{"compound": "Ga3InSe4", "system": "substitutional aluminum on the gallium site (site 3 of 3) in a sheet, 1 in 12", "method": "PBEsol+D3(BJ)", "VBM depth below vacuum [eV]": 5.9}
{"compound": "CdMgS2(100) surface", "space_group": "Pna21", "system": "3.5 Å film", "method": "PBEsol", "VBM depth below vacuum [eV]": 6.1}
{"compound": "Al2CuAgSe4(100) surface", "space_group": "I-42m", "system": "11.2 Å film", "method": "HISS+SOC", "VBM depth below vacuum [eV]": 6.5}
{"compound": "LiNaTe(100) surface", "space_group": "P4/nmm", "system": "9.0 Å film", "method": "WC", "VBM depth below vacuum [eV]": 4.5}
{"compound": "CdK2Rb2P2(11-20) surface", "space_group": "R-3m", "system": "14.5 Å film", "method": "r2SCAN", "VBM depth below vacuum [eV]": 2.7}
{"compound": "Ca2BaP2(10-11) surface", "space_group": "P-3m1", "system": "14.5 Å film", "method": "vdW-DF2", "VBM depth below vacuum [eV]": 3.6}
{"compound": "CaBa2S3(100) surface", "space_group": "Immm", "system": "4.3 Å film", "method": "TASK", "VBM depth below vacuum [eV]": 4.1}
{"compound": "HMnCl3", "system": "substitutional indium on the manganese site in a sheet, 1 in 6", "method": "HSE06", "remark": "not the ground state; doubtful", "VBM depth below vacuum [eV]": 5.9}
{"compound": "RhSbS3", "system": "substitutional nickel on the rhodium site in a sheet, 1 in 8", "method": "HSE06+SOC", "remark": "doubtful", "VBM depth below vacuum [eV]": 5.7}
{"compound": "Ac2CsF7(100) surface", "space_group": "Cmmm", "system": "3.9 Å film", "method": "HISS+SOC", "VBM depth below vacuum [eV]": 9.5}
{"compound": "YLi3As2(10-10) surface", "space_group": "P-3m1", "system": "10.9 Å film", "method": "vdW-DF3-opt2", "VBM depth below vacuum [eV]": 4.1}
{"compound": "TiZr2GeO8(100) surface", "space_group": "Imm2", "system": "9.9 Å film", "method": "MVS", "VBM depth below vacuum [eV]": 7.2}